Crystal  Space group  System  Functional  Conduction band minimum below the vacuum level [eV]  measured
BN  Fmm2  2D sheet, thickness of 2 layers  revPBE  1.44  BN (cubic, F-43m): electron affinity = -0.3 eV